We ran r2SCAN+rVV10 on BiCoO9Sr2Ti2 (space group P3c1) and found that its E_f is -2.76 eV per atom.
We ran r2SCAN+U+rVV10 on V(O2)F3 (space group Cmcm) and found that its E_f is -2.09 eV per atom.
We ran DFT-r2SCAN on Hg3Na (space group P6/mmm) (without spin polarization) and found that its E_f is -0.21 eV per atom.
When AgBS2 (space group Ima2) is calculated with r2SCAN+rVV10, the E_f is -0.36 eV per atom.
When Hf7Ge2N10 (space group P-3m1) is calculated with DFT-r2SCAN, the E_f is -1.44 eV per atom.
We ran DFT-HSE06 on CaNa2Nb4O8 (space group P-62m) and found that its E_f is -2.50 eV per atom.
When WMo2O6 (space group P321) is calculated with r2SCAN+U, the E_f is -2.08 eV per atom.
When B2C12Cs (space group P6/m) is calculated with DFT-r2SCAN, the E_f is -0.03 eV per atom.
We ran r2SCAN+U on Cs2KNi3O6 (space group P6/mmm) and found that its E_f is -1.18 eV per atom.
We ran vdW-DF-cx on Pt3Hf3Re8Se12S16 (space group P-1) and found that its E_f is -0.71 eV per atom.
We ran DFT-r2SCAN on Ge4Mo3N9 (space group P63/mmc) and found that its E_f is -0.33 eV per atom.
We ran r2SCAN+rVV10 on AgIr3Rh2Sb4Te8 (space group P-3) and found that its E_f is -0.39 eV per atom.
We ran r2SCAN+D4 on NbTe2 (space group P63/mmc) and found that its E_f is -0.55 eV per atom.
We ran DFT-r2SCAN on VCoGa2 (space group Pnma) and found that its E_f is -0.11 eV per atom.
We ran r2SCAN+rVV10 on LaO3Sr2 (space group Immm) and found that its E_f is -3.01 eV per atom.
When Bi3MgO8Zn2 (space group P-1) is calculated with DFT-r2SCAN, the E_f is -1.51 eV per atom.